First-principles data

According to rVV10, ordered Sn0.5Ge0.5Se0.5Te0.25S0.25 (Pm) (superlattice period 1 + 1) has an E_f of -0.35 eV atom⁻¹.
At the DFT (PBE) level, CoNiCu2Al4 (P4/mmm) (2 + 2 superlattice) shows an E_f of -0.43 eV atom⁻¹.
At the DFT (PBE) level, Mn6Zn2CN (P4/mmm) shows an E_f of -0.14 eV atom⁻¹.
According to PET-OMAD-S (machine-learned potential), Hf2Ti2CN (I-4m2) (1 + 1 superlattice) has an E_f of -1.01 eV atom⁻¹.
According to DFT (PBEsol), Mn2FePdNi4 (P-4m2) (1 + 1 superlattice) has an E_f of 0.01 eV atom⁻¹.
According to PBE+D3(BJ), InGaAl2AsP2Sb (Pm) (1 + 1 superlattice) (remark: doubtful: it includes the strain energy of another functional's geometry) has an E_f of -0.24 eV atom⁻¹.
According to MACE-MPA-0 (machine-learned potential), Fe2Co2NiPt (P4mm) (superlattice period 1 + 1) has an E_f of -0.03 eV atom⁻¹.
At the PET-OMat-S (machine-learned potential) level, FeCoPt4Ni2 (Pmmm) (superlattice period 1 + 1) shows an E_f of -0.16 eV atom⁻¹.
At the DFT (LDA) level, a sheet of SnS2 (remark: doubtful: it includes the strain energy of another functional's geometry) shows an E_f of -0.46 eV atom⁻¹.
At the DFT (PBE) level, InBSb2 (P-4m2) shows an E_f of 0.39 eV atom⁻¹.
According to DFT (PBE), ZrTaSi2 (Pmn2_1) (remark: doubtful: it includes the strain energy of another functional's geometry) has an E_f of -0.66 eV atom⁻¹.
At the MACE-MPA-0 (machine-learned potential) level, a sheet of WSe2 (remark: doubtful: it includes the strain energy of another functional's geometry) shows an E_f of -0.58 eV atom⁻¹.